First-principles data

Within RPBE//r2SCAN+rVV10, the reaction H* + H* → H2(g) (recombinative desorption) at an adatom and the nearest rest atom (Ge-H and Ge-H) on otherwise clean Si(111)-2×2 with adatoms (1.54 nm² cell) (remark: not checked against measurements; includes a rearrangement after desorption) is found to have a desorption energy of the gaseous product of -0.54 eV. The reaction O-H* + HfCp(NMe2)3 → O-Hf(NMe2)3* + CpH (first ligand exchange) on silanol-terminated SiO2(101) in the α-cristobalite structure, αOH = 4.9 OH/nm² (single silanols only) (1.63 nm² cell) was studied in ωB97M-V//r2SCAN+rVV10 (remark: not checked against measurements; includes a rearrangement after desorption; other bonds change too), where its desorption energy of the gaseous product equals -0.70 eV.